[r2SCAN+D3(BJ)] C4Cl3CoO4Ge (R3): minimum optical phonon frequency ω_min at the Γ point (imaginary modes negative) = 55.35 cm⁻¹
[LDA] AgK2S6Yb3 (C2/m) (remark: 4f levels left out): calculated smallest direct gap = 2.132 eV
[r2SCAN] ordered Ta0.5Nb0.5N (Pmm2), Pmm2 order with 25% unlike pairs: formation energy from the elements = -1.38 eV per atom
[LDA] C26H12Br4FeO2S12 (C2/c), +2% biaxial strain in the (001) plane: net magnetic moment μ = 0.09 μB/atom